Calculated properties

Ga2AsBi (R3m) | SCAN | volume: 27.0 Å³/atom
ScSn2BiO6 (scandium tin bismuth oxide) (Amm2) | PBEsol | volume: 14.8 Å³/atom